First-principles data

## a-SiO₂ with CH₃ bonded to surface Si at 4.1 groups/nm², surface Si atom (bonded to 3 O, and to O of the adsorbate; 1.5 Å below the adsorbate-free surface's top heavy atom) beside reacted O2 (turned into CH3O2 (with CH3 from the slab, on Si)), 0.69 nm⁻² coverage
r2SCAN on r2SCAN+rVV10 geometries results
remark: one small patch, and a learned potential made the glass; other products may be lower
ground-state Bader charge of Si: 3.20 e
Bader atomic charge q(Si) in the core-hole final state, hole charge counted: 3.42 e